First-principles data

Calculations on PbBaBr₂F₂ [P4mm, #99] with HSE06 hybrid DFT yield a net moment of 0.00 μB/atom.
Calculations on Ca₇GeMo₈O₃₂ [P1, #1] with r2SCANh yield a net moment of 0.00 μB/atom.
Calculations on SnTaSe2 [P-6m2] with r2SCAN+rVV10 yield an energy of formation of -0.70 eV/atom.
With r2SCAN meta-GGA, we obtain for the (110) surface of La2GaN [Cmcm] a work function of 2.57 eV.